First-principles data

formula & symmetry & case & measured & functional & remark & result \\
\hline
monoclinic Al$_{7}$P$_{6}$Sb & Cm & under uniaxial strain of +1.5% in the [010] direction, other dimensions fixed & - & HSE06 & - & calculated smallest direct gap 1.336 eV \\
trigonal PbSr$_{5}$Te$_{6}$ & P$\bar{3}$1m & - & - & WC & - & calculated smallest direct gap 2.296 eV \\
trigonal Ta$_{3}$NaRb$_{2}$O$_{9}$ & P$\bar{3}$m1 & in the K$_{2}$NaTa$_{3}$O$_{9}$ lattice & - & DD-PBE0 & - & calculated smallest direct gap 3.879 eV \\
orthorhombic C$_{4}$H$_{12}$Si & Pnma & under an applied pressure of 6 GPa & - & DD-r2SCANH & - & calculated smallest direct gap 9.797 eV \\
WMoAs2Br2 & P3m1, No. 156 & - & - & HSE06+D3(BJ) & - & calculated smallest direct gap 1.535 eV \\
triclinic C$_{4}$H$_{6}$N$_{4}$O$_{3}$S$_{2}$ & P$\bar{1}$ & under an applied pressure of 3 GPa & - & HISS & - & calculated smallest direct gap 4.866 eV \\
tetragonal BiGaPd$_{2}$Hf$_{2}$ & P$\bar{4}$m2 & - & - & CAM-B3LYP & - & calculated smallest direct gap 2.498 eV \\
hexagonal ScNaSe$_{2}$ & P6$_{3}$/mmc & - & - & HSE06 & - & calculated smallest direct gap 3.011 eV \\
tetragonal CdTeMoO$_{6}$ & P$\bar{4}$2$_{1}$m & under uniaxial strain of +3% in the [110] direction, other dimensions fixed & unstrained CdTeMoO6 (tetragonal, P-421m): band gap 3.59 eV & EV93 & - & calculated smallest direct gap 3.382 eV \\
TlCuSe & P63/mmc & on the lattice of KCuSe & - & HSE06 & - & calculated smallest direct gap 0.853 eV; optical transition energy (median) 3.855 eV \\
rhombohedral Mg$_{5}$Be$_{2}$S$_{4}$Se$_{3}$ & R3m & - & - & HSE06 & - & calculated smallest direct gap 3.711 eV \\
rhombohedral Ga$_{4}$B$_{3}$As$_{7}$ & R3 & - & - & PBEsol & - & calculated smallest direct gap 1.681 eV \\
monoclinic Na$_{6}$AsPS$_{8}$ & Pm & uniaxial [001] strain of +1% & - & PBEsol & - & calculated smallest direct gap 2.155 eV \\
orthorhombic HgBa$_{2}$As$_{2}$ & Cmc2$_{1}$ & - & - & HSE06 & - & calculated smallest direct gap 0.634 eV \\
monoclinic SnCdAg$_{2}$TeS$_{2}$Se & Cm & uniaxial [010] strain of +1.2% & - & HSE06 & - & calculated smallest direct gap 0.806 eV; energy relative to the unstrained structure 0.523 meV atom⁻¹; uniaxial tensile stress (negative in compression) 0.541 GPa \\
CsPbCO3F & P-6m2 & - & - & evGW0@r2SCAN & - & calculated smallest direct gap 5.464 eV \\
triclinic C$_{7}$H$_{8}$O$_{2}$Te & P$\bar{1}$ & uniaxial [010] strain of +1.5% & - & rVV10 & - & calculated smallest direct gap 1.897 eV \\
monoclinic C$_{3}$H$_{6}$N$_{6}$O$_{5}$ & P2$_{1}$/c & under an applied pressure of 6 GPa & - & DD-r2SCANH & - & calculated smallest direct gap 4.201 eV \\
Ag2GeSSe2 & Cmc21 & - & - & r2SCAN & - & calculated smallest direct gap 0.697 eV \\
Mg3PbZn2S6 & P1 & on the lattice of Mg3HgZn2S6 & - & GW (G₀W₀@r2SCAN) & - & calculated smallest direct gap 3.276 eV \\
monoclinic LuHOSe & P2$_{1}$/m & - & - & WC & - & calculated smallest direct gap 2.692 eV \\
tetragonal VN & I4$_{1}$md & - & - & r2SCAN0 & doubtful & calculated smallest direct gap 1.381 eV \\
monoclinic Ga$_{2}$AlIn$_{2}$P$_{4}$As & Cm & under uniaxial strain of +2.4% in the [100] direction, other dimensions fixed & - & PBEsol & - & calculated smallest direct gap 0.833 eV \\
KRbCd2Ir2Cl12 & C2 & +1% uniaxial strain along [100] & - & r2SCANh & - & calculated smallest direct gap 3.482 eV \\